Calculated properties

crystal & system & theory & remark & result \\
\hline
a-ZrO₂ & Cl_O center, mean over sites, Fermi level at the valence band's top, against Cl2 molecules and O2 molecules & HSE & this method failed its lab check; a learned potential made the glass & formation energy (charge +1) -0.81 eV \\
amorphous Fe55Si45 & - & r²SCAN & a learned potential made the glass; some cells are partly ordered & density 6.16 g/cm³ \\
a-Si₂₀Mg₇.₃P₇.₃O₆₅.₅ & - & r2SCAN+rVV10 & a learned potential made the glass & mean Born charge (Mg) 2.06 e; mean Born charge (O) -1.60 e; mean Born charge (P) 3.44 e; mean Born charge (Si) 3.22 e \\
amorphous Si88Zr12 oxide & - & r2SCAN+rVV10 & a learned potential made the glass & electronic dielectric constant 2.27; static dielectric constant 4.59 \\